Calculations on Re incorporated on the Mo sublattice (Re(Mo)) (site 4 of 4) in Mo₄S₇Te [P3m1, trigonal] (1 in 12) with r2SCAN+D3(BJ) yield an energy of substitution of 1.33 eV.
With HSE, we obtain for Y substituting for Hf in Hf3VC4 [Pm-3m] (1 in 12) an energy of substitution of 2.23 eV.
With r²SCAN, we obtain for Ge incorporated on the Si sublattice (Ge(Si)) in Nb₅Si₂P [Fmmm, orthorhombic] (1 in 8) an energy of substitution of 0.67 eV.
Calculations on Y incorporated on the Sr sublattice (Y(Sr)) in SrAuP [P2₁3, cubic] (1 in 8) with GGA-PBEsol yield an energy of substitution of 0.27 eV.
Calculations on Al incorporated on the Ti sublattice (Al(Ti)) in Ti₃Se₄ [P6₃/m, hexagonal] (1 in 12) with r²SCAN yield an energy of substitution of 2.00 eV.
With GGA-PBEsol, we obtain for Se incorporated on the Te sublattice (Se(Te)) in cinnabar CdTe (1 in 12) an energy of substitution of -0.29 eV.
With PET-OMAD-S (machine-learned potential), we obtain for Sn substituting for Bi (next to 6 Te) in GeBi4STe6 [P-3m1] (1 in 12) (remark: doubtful: it includes the strain energy of another functional's geometry) an energy of substitution of -0.05 eV.
Calculations on F substituting for O (site 3 of 3) in Gd2Ge2O7 [C2/m] (1 in 21) with GGA-PBEsol yield an energy of substitution of 1.25 eV.
With r²SCAN, we obtain for Ge incorporated on the N sublattice (Ge(N)) in cubic Cu₃N (1 in 8) (remark: doubtful: two programs disagree under PBEsol) an energy of substitution of 1.51 eV.
Calculations on N substituting for O (next to 4 La) in La2Ir2O7 [Fd-3m] (1 in 28) with SevenNet-l3i5 (machine-learned potential) yield an energy of substitution of 4.57 eV.
With r²SCAN, we obtain for In substituting for Sn in Ca3ZnAl3Sn2 [P31m] (1 in 12) an energy of substitution of 0.43 eV.
With MS-PBEl, we obtain for Ga substituting for Al in ZnCrAlS4 [Imma] (1 in 4) (remark: doubtful: it includes the strain energy of another functional's geometry) an energy of substitution of 1.65 eV.